Calculations on the band of the bend of CH bonded to two C (mixed with the C-C stretch of CH bonded to two C; the highest in wavenumber of 9 such; one mode per cell) at the reacting site after the step O-H* + SiPh(OMe)3 → O-SiPh(OMe)2* + MeOH on hydroxylated α-Al2O3(0001), with 15.3 bridging OH per nm² (1.4 nm² cell) with DFT (PBEsol) (remark: such values missed their lab check in r2SCAN+rVV10; the product may have lower forms) yield a harm. freq. of 1464 cm-1.

With rev-vdW-DF2, we obtain for Co(tmeda)Cl2 adsorbed on Co/Si-terminated CoSi(100) precovered with 2.6 N(CH3)2 per nm² (1.56 nm² cell, tmeda: tetramethylethylenediamine) (remark: this method missed its lab check on clean surfaces; an adsorbed state may be short-lived) an adsorption energy (negative values indicate binding) of -2.24 eV and an E_ads − E_ads(clean surface), positive if weaker of 1.47 eV.

Calculations on C_Si-Ga_Si in 4H-SiC (4H polytype, charge -1, on the Si site with 4 C at 1.89 to 1.90 Å and the Si site with 4 C at 1.88 to 1.89 Å, atom: C with 4 C at 1.63 to 1.69 Å, part of the defect) with r2SCAN meta-GGA yield a C Bader charge q (ground state) of 0.09 e.

With PBEsol on HSE06 geometries, we obtain for Sc_Ga-V_Ga in wurtzite GaN (charge -1, spin 1, about Cs symmetry, nucleus: Ga with 4 N at 1.88 to 1.97 Å, 3.85 Å from the atom with the most spin) a C_Q(⁶⁹Ga) of -22.1 MHz and a spin density integrated over the atom's Voronoi cell of -0.001 electrons.

With rev-vdW-DF2, we obtain for Al(C2H5)Cl2 adsorbed on the (10-11) facet of Ni2Al3 with Al as the terminating layer (remark: this method missed its lab check on binding energies) a G_ads (harmonic), 10 Pa, 200 °C of -1.05 eV, a G_ads (harmonic), 10 Pa, 300 °C of -0.78 eV and a G_ads (harmonic), 10 Pa, 400 °C of -0.51 eV.

With RPBE//r²SCAN+rVV10, we obtain for the removal of one surface atom as AlF3(g) on F-covered NiAl(110) at a coverage of 17.3 F atoms/nm², starting from the clean surface (lateral cell area of 0.92 nm²) (remark: not checked against measurements; a rebuilt layer, which a real surface needn't reach; an upper bound) a removal energy at the easiest site found, with any ligands taken from the surface of 1.48 eV.

With ωB97M-V//ωB97X-D3(BJ), we obtain for the reactant complex (RC) for the ligand-exchange reaction IrHF5 + AlH3 → IrH2F4 + AlH2F in the gas phase (total spin 3/2) (remark: not checked against measurements; strong spin-orbit coupling is left out) an enthalpy minus the summed enthalpies of the isolated reactants, all at 298 K of -305.2 kJ/mol.

Calculations on an SnS-type monolayer of PbSnSSe (Sn and Se above, Pb and S below) (relaxed from a polar start) with r²SCAN+rVV10 (remark: not checked against measurements) yield a Pb–Se interatomic distance around Pb with 5 nearest neighbours of 2.75 Å, a shortest Pb–S bond length for 5-coordinate Pb of 2.89 Å, a largest Pb–S interatomic distance for Pb with 5 neighbours of 3.15 Å, a Sn–S interatomic distance around Sn with 5 nearest neighbours of 2.58 Å, a shortest Sn–Se bond length for 5-coordinate Sn of 2.88 Å and a largest Sn–Se interatomic distance for Sn with 5 neighbours of 3.14 Å.

Calculations on the band of the Si-O stretch of OH bonded to Si and Sn (one mode per cell) at the reacting site before the step Sn-O-H* + HfCl4 → Sn-O-HfCl3* + HCl (earlier: SnCl4 binds at O-H and loses Cl as HCl, then H2O replaces the grafted group's Cl with OH, releasing HCl (three times)) on α-cristobalite SiO2(101) slab bearing 4.9 single silanols (≡Si-OH) per square nanometer of surface (lateral cell size 1.6 nm²) with DFT (PBEsol) (remark: not checked against measurements; rough, from few k-points) yield a sum of the two in-plane components of the infrared intensity per cell of 72 km/mol.

Calculations on Ti on Al's site next to Zn on Al's site in wurtzite AlN (P63mc) (in its lowest form at each charge) with HSE06 hybrid DFT (remark: not checked against measurements) yield a minimum eigenvalue of the elastic dipole tensor P(q = -1), electron chemical potential at the VBM (positive for a defect that expands the host) of 1.9 eV, an elastic dipole tensor, middle principal component, q = -1, E_F at VBM, positive if the defect expands the lattice of 17.0 eV and a largest elastic dipole eigenvalue at charge -1, Fermi energy at the valence-band maximum (positive if the lattice expands) of 17.8 eV.

Calculations on the reaction AlClI3* → AlClI2* + I* on Al-terminated D023-ZrAl3(110) with RPBE//rev-vdW-DF2 (remark: this method puts whole depositions too far uphill) yield a reaction energy for separately adsorbed reactants and products of -1.14 eV.

With r²SCAN+rVV10 with HSE06 band edges, we obtain for a Pt_Al center in In3AlAs4 (P-43m) (atomically ordered alloy, each species in equilibrium with its pure elemental phase) (remark: a lower state may be missing; not checked against measurements) a defect formation enthalpy with the Fermi energy at midgap of 2.49 eV and a preferred defect charge q with the electron chemical potential at mid-gap of 0.00 e.

Calculations on the reaction Cd* + F* + C2H6(g) → Cd(C2H5)* + HF(g) at a top Cd atom (originally bonded to 7 F) on CdF2 (111) (lateral cell area of 1.50 nm²) with rev-vdW-DF2//r²SCAN+rVV10 (remark: not checked against measurements; a state may be metastable) yield a ligand-uptake reaction energy of 1.90 eV.

With PBEsol at r²SCAN's lattice, we obtain for Si_Hf-Zr_Hf in monoclinic HfO2 (P2_1/c) (C1-symmetric defect with net charge -1) a mean Si–O distance (defect Si to 3 O neighbours) of 1.702 Å.

Calculations on a Ga atom (neighbours O at 1.84, 1.89 and 1.92 Å; H at 1.52 Å; nearest metal Zn at 2.87 Å; 1.52 Å from the defect) at an O vacancy holding two H (charge 0; as two H on metals; the missing O was bonded to 3 Ga; nearest metals Ga at 1.9 Å, Ga at 2.1 Å, Ga at 2.6 Å, Ga at 3.0 Å and Ga at 3.4 Å) in amorphous gallium zinc oxide with an atomic Ga:Zn ratio of 5:1 with HSE06 ΔSCF on r²SCAN geometries (remark: not checked against measurements; a learned potential made the glass) yield a Ga 2p core-level binding energy shift relative to the Ga average in the defect-free film of -0.24 eV.

With TASK on r²SCAN geometries, we obtain for α-Ga2O3:Ti (R-3c) with 1.56% of Ga replaced by Ti (6.5 × 10^20 cm^-3) (periodic neutral dopants, r2SCAN lattice of the undoped material, dopant site symmetry 1, SOC not included) (remark: not checked against measurements; another form is close in energy, and other methods may prefer it) a mean energy of the second-lowest minority-spin titanium d level in the conduction band above the valence band maximum of 7.05 eV, a second-lowest minority-spin Ti d conduction-band level, bottom above the VBM of 7.04 eV, an upper limit of the second-lowest minority-spin titanium d level inside the conduction band, above the VBM of 7.06 eV, a fractional occupancy of the second-lowest Ti d-derived level in the conduction band, minority spin of 0.0 % and a fraction on Ti of the second-lowest minority-spin Ti d level in the conduction band of 79 %.